amorphous InGaZnO4 quenched at 3 K/ps, Zn atom (bonded to 4 O at 1.88 to 2.00 Å), defect-free, melt-quenched sample 8 | DFT-r2SCAN (remark: such values missed their lab check; a learned potential made the glass) | nuclear quadrupole coupling constant C_Q of ⁶⁷Zn: -18.6 MHz | EFG tensor asymmetry: 0.85